reaction TaCl2(g) + e⁻ → TaCl⁻(g) + Cl(g) by r²SCAN-D4//ωB97X-D3(BJ) (remark: not checked against measurements; includes a large, rough spin-orbit shift; a ground state's spin is unsure) => thermochemical threshold at 0 K 4.19 eV
HfI4 adsorbed on β-Si3N4(0001) with 6.0 NH2 and 6.0 NH per nm², coverage 0.67 per nm², intact by r²SCAN+rVV10 => closest bonding distance of adsorbate Hf to surface N 2.20 Å, N-H(surf)···I hydrogen bond length (shortest, H···I) 2.81 Å, largest Hf-I bond length change upon adsorption 0.148 Å
clean (10-10)-oriented slab of wurtzite ZnO, reaction Zn* + SiCl4(g) → [1 Si in Zn's place, with 2 Cl adsorbed]* + ZnCl2(g) at a top Zn atom (originally bonded to 3 O), periodic surface cell, 1.34 nm² in area by rev-vdW-DF2//r²SCAN+rVV10 (remark: not checked against measurements) => reaction energy of the conversion -2.88 eV
bixbyite In2O3, Al incorporated on the In sublattice (Al_{In}), charge +1, spin 1/2, on the In site with 6 O at a mean 2.19 Å, about C2 symmetry, nucleus: In with 5 O at 2.11 to 2.19 Å, 2.53 Å from the atom with the most spin, mean of 2 alike by r²SCAN on HSE06 geometries (remark: the isotropic part lacks core polarization) => isotropic part of the ¹¹⁵In hyperfine interaction -129 MHz, anisotropic ¹¹⁵In hyperfine interaction constant b (A∥ = a + 2b) 2.65 MHz
Sn-doped SrTiO3 perovskite (2 Sn replacing Ti per 8 f.u.), one quasi-random realization, no residual stress by DFT (LDA) (remark: not checked against measurements) => ΔE_f w.r.t. 0.75 SrTiO3 + 0.25 SrSnO3 (both perovskite) 31.3 meV per formula unit
bare NiSi(010), in the setting Pnma, whose b is the shortest axis, surface Ni atom (bonded to H and 5 Si, and to Ge of the adsorbate; 0.2 Å above the adsorbate-free surface's top heavy atom) beside intact adsorbed GeH4, coverage 0.89 per nm² by PBEsol ΔSCF on r²SCAN+rVV10 geometries (remark: its lab check passed, but had no case like this; the thin slab distorts; the surface is metastable, as it has a lower form; partly dissociated, with a bond stretched by over 18%; at best metastable, as a reacted form is lower) => Ni 2p3/2 core-level shift with respect to the substrate line -0.42 eV
a-InGaZnO4 (cooling rate 270 K/ps), Ga atom (bonded to 4 O; 3.44 Å from the defect) at interstitial H (charge -1; as H on metal; nearest metals Ga at 1.6 Å, Zn at 3.0 Å, In at 3.0 Å, Zn at 3.1 Å and Ga at 3.2 Å) by DFT-r2SCAN (remark: not checked against measurements; a learned potential made the glass; usually not the lowest form at this charge; includes a lasting rearrangement of the glass; without the cell's charged background, about 0.2 eV higher per unit of positive charge; with the core hole its sign may differ) => initial-state gallium 1s core-electron binding energy minus its mean value in the film without defects -0.02 eV, Ga 1s binding energy shift without final-state effects, relative to the same atom in the absence of the defect -0.06 eV
a-InGaZnO (In:Ga:Zn = 3:1:2), In atom (bonded to 6 O at 2.06 to 2.31 Å), quenched structure 6, no defects by HSE06 on r²SCAN geometries (remark: such values missed their lab check, which had only other elements; a learned potential made the glass) => nuclear quadrupole interaction constant C_Q(¹¹⁵In) -199 MHz
the reaction Ti(CH3NCH2)(N(CH3)2)2(Cp)* → Ti(N(CH3)2)2(Cp)* + CH3NCH2* on Al-terminated γ-TiAl(110) by r²SCAN+rVV10//rev-vdW-DF2 (remark: the same calculation in rev-vdW-DF2 missed its lab check; the energy of spin polarization is rev-vdW-DF2's; the program warned about an electronic state; may be too high, as its change with spin is borrowed; the slab's lower magnetic state isn't used) => activation barrier relative to the adsorbed reactant 0.44 eV
the gas-phase reaction Ru(EtCp)2 + H2O → Ru(EtCp)(OH) + EtCpH by PBE0-D3(BJ) (remark: not checked against measurements; the saddle lies below the separated products; the barrier from the reactants' complex may be much higher) => ΔH^‡ at 298 K for one step, referenced to isolated reactants 195.8 kJ mol⁻¹, activation entropy ΔS‡ at 298 K and 1 bar, elementary step, referenced to the isolated reactants -138 J/(mol K)
CH3CHCHC* on Ru(10-15) by optB88-vdW//rev-vdW-DF2 (remark: the same calculation in rev-vdW-DF2 missed its lab check) => ΔE_form (ref. CH4(g) and H2(g)) 2.31 eV
Si–O bond-breaking step in the wet etching of SiO2 (modeled by the Si(OSiH3)2F-OSiH3 cluster) by aqueous HF with acetic acid, 1 M pre-complexed etchant, +3 explicit H2O, associative route by B3LYP-D4/C-PCM (remark: this method missed its lab check) => free energy difference at 25 °C between the two points that fix the ωB97M-V barrier (upper minus lower) 53.7 kJ mol⁻¹